Computed values

formula & symmetry & system & experiment & method & remark & energy of formation [eV per atom] \\
\hline
rock-salt gallium telluride & - & - & GaTe (C2/m): formation enthalpy = -78 kJ/mol (298 K, calorimetry) & r2SCAN & - & -0.22 \\
CrTa$_{2}$S$_{6}$ & #12 & - & - & r2SCAN+rVV10 & - & -1.11 \\
BaNiCo$_{3}$O$_{8}$ & #166 & - & - & r2SCAN & - & -1.55 \\
In$_{x}$Bi$_{1-x}$N (x = 0.633) & #186 & disordered solid solution & - & r2SCAN & The cell didn't keep the structure that is given, since its atoms moved up to 1.6 Å from their sites, so its values are those of a distorted form & 0.28 \\
V$_{x}$Nb$_{1-x}$Pt$_{2}$ (x = 0.75) & #71 & disordered solid solution & - & r2SCAN & - & -0.65 \\
Y$_{2}$Br$_{2}$Cl & #12 & - & - & r2SCAN+rVV10 & - & -1.93 \\
K$_{5}$BiO & #71 & - & - & r2SCAN+rVV10 & - & -0.76 \\
Cu$_{2}$Cd$_{0.75}$Mn$_{0.25}$SiSe$_{4}$ & #31 & disordered solid solution & - & r2SCAN & - & -0.48 \\
Bi$_{2}$Sb$_{2}$GeTe$_{7}$ & #164 & disordered solid solution & - & r2SCAN+rVV10 & - & -0.17 \\
Sc$_{x}$Ti$_{1-x}$Te (x = 0.25) & #194 & disordered solid solution & - & r2SCAN+rVV10 & - & -0.94 \\
Nd2Te5 & Cmcm & - & - & r2SCAN+rVV10 & - & -1.31 \\
Ta$_{x}$Hf$_{1-x}$B$_{2}$ (x = 0.75) & #191 & disordered solid solution & - & r2SCAN & - & -0.78 \\
Cr$_{x}$V$_{1-x}$B (x = 0.25) & #63 & disordered solid solution & - & r2SCAN & - & -0.79 \\
kotulskite (palladium monotelluride) & - & - & formation enthalpy = -9 kcal/mol (298 K) & r2SCAN & - & -0.35 \\
SrSi$_{2}$B$_{2}$O$_{8}$ & #62 & - & - & r2SCAN & - & -3.00 \\
AgHgSBr & #51 & - & - & r2SCAN+rVV10 & - & -0.36 \\
Sn0.881Zr0.119O2 & P42/mnm & random alloy & - & r2SCAN & - & -2.08 \\
FePt$_{1-x}$Pd$_{x}$ (x = 0.5) & #123 & disordered solid solution & - & r2SCAN & - & -0.24 \\
Sc2GeSiO7 & C2/m & random alloy & - & r2SCAN & - & -3.10 \\
La$_{6}$ZnGe$_{2}$S$_{14}$ & #143 & - & - & r2SCAN & - & -1.87 \\
LiTa3O8 & C2/c & - & - & r2SCAN & - & -3.04 \\
RbLiPbS$_{2}$ & #12 & - & - & r2SCAN+rVV10 & - & -1.10 \\
LuNi0.75Co0.25O3 & Pnma & random alloy & - & r2SCAN+U & - & -2.50 \\
CaCo$_{x}$Mg$_{1-x}$Si$_{2}$O$_{6}$ (x = 0.5) & #15 & disordered solid solution & - & r2SCAN+U & - & -3.08 \\